DFT results

Pb₂Y (Cmcm, No. 63) by SCAN -> DOS within ~0.2 eV of EF 0.465 states/eV per atom
L10 RhTi, +3% uniaxial deformation along [001], cell otherwise fixed by rSCAN (remark: doubtful: the average over energy may be far from the value at the Fermi level itself, and can even change the other way) -> DOS within ~0.2 eV of EF 1.188 states/eV per atom